Calculated properties

formula	system	method	remark	result
insertion reaction RuCl2(CO)3 + SiH2 → Ru(SiH2Cl)Cl(CO)3 in the gas phase	-	ωB97X-D3(BJ)	-	Ru-Cl distance (broken bond, in the product) 3.63 Å; Ru-Cl Mayer bond order (broken bond, in the product) 0.04; Ru-Si distance (new bond in the product) 2.30 Å; Ru-Si Mayer bond order (new bond in the product) 1.03; Si-Cl distance (new bond in the product) 2.07 Å; Si-Cl Mayer bond order (new bond in the product) 1.09
the gas-phase ligand exchange RuF5 + SiH2Cl2 → RuClF4 + SiH2ClF	-	ωB97X-D3(BJ)	-	Ru-Cl distance (new bond in the first product) 2.14 Å; Ru-Cl Mayer bond order (new bond in the first product) 1.23; Hirshfeld charge on the Ru in the first product 0.91 e; Si-F distance (new bond in the second product) 1.59 Å; Si-F Mayer bond order (new bond in the second product) 1.11; Hirshfeld charge on the Si in the second product 0.44 e
gaseous RuCl4	name: ruthenium tetrachloride	ωB97X-D3(BJ)	a ground state's spin is unsure	Ru-Cl distance (center to ligand) 2.163 Å; smallest Cl-Ru-Cl angle 109 degrees; largest Cl-Ru-Cl angle 110 degrees
an intermediate of the gas-phase ligand exchange RuCl2(CO)3 + AlH3 → RuHCl(CO)3 + AlH2Cl	singlet, with both the old and the new bonds	ωB97X-D3(BJ)	-	Ru-Cl distance (bond that the reaction breaks) 2.46 Å; Ru-Cl Mayer bond order (bond that the reaction breaks) 0.51; Al-H distance (bond that the reaction breaks) 1.80 Å; Al-H Mayer bond order (bond that the reaction breaks) 0.34; Ru-H distance (bond that the reaction forms) 1.68 Å; Ru-H Mayer bond order (bond that the reaction forms) 0.56
gaseous RuClBr	name: bromochlororuthenium	ωB97X-D3(BJ)	-	Ru-Cl distance 2.236 Å; Ru-Br distance 2.369 Å; Br-Ru-Cl angle 180 degrees
the reactant complex of the gas-phase ligand exchange RuCl2(CO)3 + BH3 → RuHCl(CO)3 + BH2Cl	singlet	ωB97X-D3(BJ)	-	Ru-Cl distance (bond that the reaction breaks) 2.36 Å; Ru-Cl Mayer bond order (bond that the reaction breaks) 0.95; B-H distance (bond that the reaction breaks) 1.29 Å; B-H Mayer bond order (bond that the reaction breaks) 0.64; Ru-H distance (bond that the reaction forms) 1.76 Å; Ru-H Mayer bond order (bond that the reaction forms) 0.32